Within r2SCAN+rVV10, a lone Ru adatom on the Zr-alloyed Ta(110) surface, with Zr in 25% of top-layer sites (remark: this method missed its lab check on metal adatoms; the slab's magnetism may be an artefact; the added element's arrangement is assumed) is found to have an E$_{ads}$ (vs. isolated atom, negative = bound) of -7.128 eV.

A substitutional Ti impurity at the Cu site in AlCu (C2/m, #12) (Cu(4i) site with d$_{NN}$ = 2.49 Å (to Al), cell angle β = 125°) was studied in r2SCAN + defect scattering theory (remark: not checked against measurements), where its direction-averaged residual resistivity per atomic percent in the dilute limit equals 40.0 μΩ cm per at.%, its a-axis residual resistivity per atomic percent in the dilute limit equals 49.9 μΩ cm per at.%, its dρ_0,b/dc (c → 0) equals 32.9 μΩ cm per at.% and its residual resistivity increase per at.% of defects along [001], dilute limit equals 32.9 μΩ cm per at.%.

gaseous TaCl4(OAc) (name: (acetato)tetrachlorotantalum) was studied in binary-encounter-Bethe (BEB) theory on Hartree-Fock orbitals with an ωB97M-V threshold (remark: not checked against measurements; Hartree-Fock's electronic state may differ from DFT's), where its peak value of the total electron ionisation cross-section Q$_{ion}$ equals 21.3 Å² and its electron kinetic energy at the ionisation cross-section peak (E$_{peak}$) equals 80 eV.

Within r²SCAN, an O atom (bonded to 3 In and 1 Zn; 3.93 Å from the defect) at interstitial H (charge +1; as a hydroxyl; nearest metals In at 2.4 Å, In at 2.6 Å, In at 2.7 Å, Zn at 2.7 Å and In at 3.1 Å) in In-Ga-Zn oxide (amorphous, 4:1:1 metal atomic ratio) (remark: such values missed their lab check; a learned potential made the glass) is found to have a ¹⁷O quadrupole coupling constant (C_Q) of 2.54 MHz and an EFG asymmetry parameter η of 0.37.

Within GGA-PBEsol, Al$_2$CMo$_3$ (P4$_1$32, #213) (relaxed using the r2SCAN functional) is found to have a ρ₀λ product (constant mean free path approximation) of 23.5 ×10⁻¹⁶ Ω m².

a pair of neutral S and Cd atoms in vacuum (μ < 0 if Cd is δ−, lowest-energy electronic solution found) was studied in scalar-relativistic r2SCAN, where its dipole moment at R = 0.6 Å equals 1.33 D, its dipole moment at R = 0.7 Å equals -2.43 D, its dipole moment at R = 0.8 Å equals -0.45 D, its dipole moment at R = 0.9 Å equals 0.40 D, its dipole moment at R = 1 Å equals 0.91 D and its dipole moment at R = 1.1 Å equals 1.31 D.

An O atom (bonded to 3 Ga; 2.91 Å from the defect) at interstitial H (charge -1; as a hydroxyl; nearest metals Ga at 2.4 Å, Ga at 2.7 Å, In at 2.7 Å, Ga at 2.9 Å and Ga at 3.6 Å) in In-Ga-O in the amorphous phase (In:Ga at. ratio 1:5) was studied in HSE06 on r2SCAN geometries (remark: such values missed their lab check; a learned potential made the glass; metals trap two of the electrons, and in HSE06 such forms are almost never as stable as charge +1; includes a lasting rearrangement of the glass), where its ¹⁷O quadrupole coupling constant (C_Q) equals 4.86 MHz.

Within r2SCAN + SOC, delta-Pd2Al3 (P-3m1) (r2SCAN structure) is found to have a ρλ along the a axis at constant λ of 13.0 ×10⁻¹⁶ Ω m², a ρλ along the c axis at constant λ of 20.2 ×10⁻¹⁶ Ω m² and a resistivity × mean free path (constant MFP, based on direction-averaged conductivity) of 14.7 ×10⁻¹⁶ Ω m².

Within r²SCAN, interstitial hydrogen in amorphous indium gallium zinc oxide (In:Ga:Zn = 2:1:2) (realization no. 4 of the 161-atom cell) (remark: a learned potential made the glass; the activation energy is too high, to judge by measurements; corrected for the glass's own relaxation) is found to have an effective long-range hopping barrier with the deepest site as energy zero, charge +1 of 1.32 eV.

The reaction [CHO2]* + Ru(EtCp)2 → EtCp* + [CHO2]Ru(EtCp) (Ru(EtCp)2 = bis(ethylcyclopentadienyl)ruthenium) at a full inhibitor layer of HCOOH (bound by HCOOH + OH* → CHO2* + H2O; 1.4 per nm²) on methyl-functionalized amorphous SiO$_2$ (model of SiOCH) with 2.8 Si-CH$_3$/nm² and 1.4 OH/nm² (lateral cell area 1.45 nm², under 10 Pa of gas) was studied in transition-state theory on ωB97M-V//r2SCAN+rVV10 (remark: not checked against measurements; from a constrained structure, not a true saddle; one patch of a glass that a learned potential made; the slab may have a lower form; with estimated vibrations), where its k$_B$ T² d ln k/dT for the reaction from the adsorbed state at 250 °C equals 3.57 eV, its log10[k(250 °C)/s⁻¹] for the adsorbed precursor state reacting equals -21.2, its log10(k_−1/s⁻¹) for the reverse step at 250 °C equals 3.2 and its log10 of the reaction probability at 250 °C equals -33.2.

A substitutional Au impurity at the Hf site in monoclinic HfO$_2$ (total magnetic moment 0 μB for q = -3 and 1 μB for q = -4) was studied in r²SCAN (remark: it has rearranged away from the named sites; one charge is never the lowest (negative U); the host also self-traps holes; such values missed their lab check), where its emission FWHM at 0 K for hole capture in charge state -4 equals 0.48 eV.

The ligand transfer F* + SiCl4 → Cl* + SiFCl3, which hands Cl to a top Al atom (originally bonded to 3 O and 3 F) on fluorinated α-Al2O3(0001), with 15.3 F per nm² (1.37 nm² cell) was studied in r2SCAN+rVV10 (remark: not checked against measurements), where its adsorption energy of the reactant in the initial state, negative when bound equals -0.32 eV and its net reaction energy including product desorption, relative to the separated reactants, for the lowest-energy surface form found equals 0.61 eV.

Within LAK on r2SCAN geometries, an In atom (neighbours O at 2.07, 2.07, 2.11, 2.22 and 2.27 Å; nearest metal Zn at 3.18 Å; 3.2 Å from the defect) at interstitial H (charge 0; as H on metal; nearest metals Zn at 1.7 Å, Zn at 1.7 Å, Ga at 2.8 Å, In at 3.1 Å and In at 3.2 Å) in a-InGaZnO$_4$ cooled at a rate of 3 × 10¹² K/s (remark: a learned potential made the glass; the structure isn't a minimum in HSE06; this form is never the stable one in HSE06) is found to have a l = 0 component of the spin population in the atom's PAW augmentation sphere of -0.003 electrons, a l = 1 projected spin population in the atom's PAW augmentation sphere of -0.002 electrons and a d-orbital spin population in the atom's PAW sphere of 0.001 electrons.

Within HSE, an interstitial Ti atom in beta-N$_4$Si$_3$ (P6$_3$/m, #176) (remark: a lower state may be missing; this method missed its lab check on levels) is found to have a ZPL position for electron capture by a center of charge +2 of 2.98 eV, a reorganization energy for electron capture by the q = +2 defect of 0.51 eV, a mean phonon energy of the q → q − 1 electron-capture transition with q = +2 of 93 meV, a lower bound on the electron–phonon coupling strength (Huang–Rhys S) for electron capture at defect charge +2 of 5.5, a classical barrier height E$_b$ for radiationless electron capture at defect charge +2 of 2.95 eV and an emission maximum assuming radiative electron capture by a center of charge +2 of 2.46 eV.

Within B2GP-PLYP-D3(BJ)//ωB97X-D3(BJ), the gas-phase dissociative electron attachment e⁻ + CoCp(CO)2 → Co(CO)2 + Cp⁻ (remark: not checked against measurements; spin-contaminated) is found to have a thermodynamic threshold energy at 0 K of 1.99 eV.

TMA on the clean ZrN(100) surface (molecular adsorbate, areal density 0.73 nm⁻²) was studied in vdW-DF2 (remark: the same calculation in r2SCAN+rVV10 missed its lab check), where its adsorption energy relative to ½ Al2Me6 equals -1.42 eV.